{"formula": "V7Au", "sg": "Pm-3", "xc": "r2SCAN", "mean Bader basin volume (V) [Å³]": 12.6, "mean Bader basin volume (Au) [Å³]": 22.2}
{"formula": "V₅Ge", "sg": "Cmmm, orthorhombic", "xc": "r2SCAN", "mean Bader basin volume (V) [Å³]": 12.4, "mean Bader basin volume (Ge) [Å³]": 18.3}
{"formula": "Ba4PtGa3", "sg": "Pmm2", "xc": "r2SCAN", "mean Bader basin volume (Ba) [Å³]": 32.8, "mean Bader basin volume (Pt) [Å³]": 37.6, "mean Bader basin volume (Ga) [Å³]": 33.4}
{"formula": "TaGeSi", "sg": "P4/nmm", "xc": "r2SCAN", "mean Bader basin volume (Ta) [Å³]": 14.8, "mean Bader basin volume (Ge) [Å³]": 18.2, "mean Bader basin volume (Si) [Å³]": 15.2}
{"formula": "SrCu₂In", "sg": "R-3m, rhombohedral", "xc": "r2SCAN", "mean Bader basin volume (Sr) [Å³]": 21.9, "mean Bader basin volume (Cu) [Å³]": 21.0, "mean Bader basin volume (In) [Å³]": 28.8}
{"formula": "K3TaPo3Se", "sg": "R3m", "xc": "r2SCAN+rVV10", "mean Bader basin volume (K) [Å³]": 23.7, "mean Bader basin volume (Ta) [Å³]": 19.4, "mean Bader basin volume (Po) [Å³]": 57.3, "mean Bader basin volume (Se) [Å³]": 44.0}
{"formula": "chalcopyrite copper gallium selenide", "xc": "r2SCAN", "mean Bader basin volume (Cu) [Å³]": 15.2, "mean Bader basin volume (Ga) [Å³]": 14.8, "mean Bader basin volume (Se) [Å³]": 28.6}
{"formula": "RbK₂SnSb₃", "sg": "Cm, monoclinic", "xc": "r2SCAN+rVV10", "mean Bader basin volume (Rb) [Å³]": 31.0, "mean Bader basin volume (K) [Å³]": 24.9, "mean Bader basin volume (Sn) [Å³]": 38.6, "mean Bader basin volume (Sb) [Å³]": 49.7}
{"formula": "RbNpCl₂F₆", "sg": "Immm, orthorhombic", "xc": "r2SCAN+rVV10", "mean Bader basin volume (Rb) [Å³]": 25.8, "mean Bader basin volume (Np) [Å³]": 15.2, "mean Bader basin volume (Cl) [Å³]": 27.5, "mean Bader basin volume (F) [Å³]": 17.6}
{"formula": "SrCaTiO₄", "sg": "I4mm, tetragonal", "xc": "r2SCAN", "mean Bader basin volume (Sr) [Å³]": 15.9, "mean Bader basin volume (Ca) [Å³]": 12.5, "mean Bader basin volume (Ti) [Å³]": 6.5, "mean Bader basin volume (O) [Å³]": 14.0}
{"formula": "K₅Te₃", "sg": "I4/m, tetragonal", "xc": "r2SCAN+rVV10", "mean Bader basin volume (K) [Å³]": 23.5, "mean Bader basin volume (Te) [Å³]": 59.5}
{"formula": "BaTi2(P2O7)2", "sg": "C2/c", "xc": "r2SCAN+U", "mean Bader basin volume (Ba) [Å³]": 24.6, "mean Bader basin volume (Ti) [Å³]": 8.3, "mean Bader basin volume (P) [Å³]": 2.8, "mean Bader basin volume (O) [Å³]": 15.8}
{"formula": "chromium thiophosphate", "sg": "C2/m, monoclinic", "xc": "r2SCAN+rVV10", "mean Bader basin volume (Cr) [Å³]": 9.8, "mean Bader basin volume (P) [Å³]": 10.2, "mean Bader basin volume (S) [Å³]": 25.4}
{"formula": "Y₂CoRu₃", "sg": "R-3m, rhombohedral", "xc": "r2SCAN", "mean Bader basin volume (Y) [Å³]": 14.3, "mean Bader basin volume (Co) [Å³]": 14.8, "mean Bader basin volume (Ru) [Å³]": 19.8}
{"formula": "La₂Ni₄GaP₃", "sg": "P-4m2, tetragonal", "xc": "r2SCAN", "mean Bader basin volume (La) [Å³]": 19.3, "mean Bader basin volume (Ni) [Å³]": 12.7, "mean Bader basin volume (Ga) [Å³]": 14.1, "mean Bader basin volume (P) [Å³]": 17.7}
{"formula": "MgZnGa₅", "sg": "P4/mmm, tetragonal", "xc": "r2SCAN", "mean Bader basin volume (Mg) [Å³]": 6.2, "mean Bader basin volume (Zn) [Å³]": 15.8, "mean Bader basin volume (Ga) [Å³]": 20.8}
{"formula": "W₂MoSe₂S₄", "sg": "P3m1, trigonal", "xc": "r2SCAN+rVV10", "mean Bader basin volume (W) [Å³]": 12.9, "mean Bader basin volume (Mo) [Å³]": 13.3, "mean Bader basin volume (Se) [Å³]": 24.3, "mean Bader basin volume (S) [Å³]": 21.9}
{"formula": "BaAg₂O₂", "sg": "I4₁/amd, tetragonal", "xc": "r2SCAN", "mean Bader basin volume (Ag) [Å³]": 20.5, "mean Bader basin volume (Ba) [Å³]": 23.9, "mean Bader basin volume (O) [Å³]": 13.9}
{"formula": "C14 SrMg₂", "sg": "P6₃/mmc, hexagonal", "xc": "r2SCAN", "mean Bader basin volume (Sr) [Å³]": 24.8, "mean Bader basin volume (Mg) [Å³]": 34.7}
{"formula": "Ag5MnSe5", "sg": "C2/m", "xc": "r2SCAN", "mean Bader basin volume (Ag) [Å³]": 20.7, "mean Bader basin volume (Mn) [Å³]": 11.7, "mean Bader basin volume (Se) [Å³]": 24.4}
{"formula": "TiMn₂Co₅", "sg": "I4/mmm, tetragonal", "xc": "r2SCAN", "mean Bader basin volume (Ti) [Å³]": 9.1, "mean Bader basin volume (Mn) [Å³]": 11.2, "mean Bader basin volume (Co) [Å³]": 12.9}
{"formula": "Y3ScPt12", "sg": "P4/mmm", "xc": "r2SCAN", "mean Bader basin volume (Y) [Å³]": 12.1, "mean Bader basin volume (Sc) [Å³]": 9.2, "mean Bader basin volume (Pt) [Å³]": 18.6}
{"formula": "Sc2Mg5Al", "sg": "Amm2", "xc": "r2SCAN", "mean Bader basin volume (Sc) [Å³]": 16.5, "mean Bader basin volume (Mg) [Å³]": 17.8, "mean Bader basin volume (Al) [Å³]": 45.5}
{"formula": "Zr4Co2In4Sn", "sg": "P2/m", "xc": "r2SCAN", "mean Bader basin volume (Zr) [Å³]": 15.9, "mean Bader basin volume (Co) [Å³]": 17.0, "mean Bader basin volume (In) [Å³]": 24.8, "mean Bader basin volume (Sn) [Å³]": 26.6}